DFT results

1. tetragonal AuCuTa2 (space group P4mm, no. 99): r²SCAN electric field gradient Vzz at Cu -0.85 ×10²¹ V/m², η of the EFG at Cu 0.00, Cu quadrupolar coupling constant CQ (absolute value) 4.50 MHz, highest zero-field quadrupole resonance frequency of the Cu nuclei 2.25 MHz
2. cubic Cd6O8Ti (space group Fm-3m, no. 225): r²SCAN effective mass of electrons 0.24 m_0
3. triclinic PtRh7Ru4 (space group P-1, no. 2): r²SCAN volume per atom 13.8 Å³/atom
4. CsSrNbSe4 (space group P21/m): r²SCAN+rVV10 shifted to the HSE06 gap calculated blueshift of the absorption onset from the bandgap 0.30 eV, threshold energy for direct absorption of 10 per micrometer 2.91 eV, α_dir(589 nm) 0.00 per μm, theoretical maximum power conversion efficiency of a 0.5 μm thick solar cell from direct absorption 7.2 %
5. Y2GaSi3 (space group Imm2): r²SCAN calculated band-gap energy 0.00 eV
6. tetragonal CHfInSc2 (space group P4/mmm, no. 123): r²SCAN plasma frequency ωp 3.13 eV, root-mean-square Fermi velocity 4.23 ×10⁵ m/s, λ × ρ0 21.3 ×10⁻¹⁶ Ω m², minimum unscreened plasma frequency 2.98 eV, maximum plasma frequency 3.42 eV, electrical resistivity times electron mean free path (ρ·λ) for transport along the best axis 17.9 ×10⁻¹⁶ Ω m²
7. rhombohedral AlMgO4Sc (space group R3m, no. 160): HSE06 calculated band-gap energy 6.11 eV
8. orthorhombic PdYbZn (space group Pnma, no. 62): r²SCAN interband part of Im ε(ω) at a photon energy of 0.5 eV 100, interband part of Im ε(ω) at a photon energy of 0.75 eV 69, interband part of Im ε(ω) at a photon energy of 1 eV 42, interband part of Im ε(ω) at a photon energy of 1.25 eV 28, interband part of Im ε(ω) at a photon energy of 1.5 eV 22, interband part of Im ε(ω) at a photon energy of 2 eV 17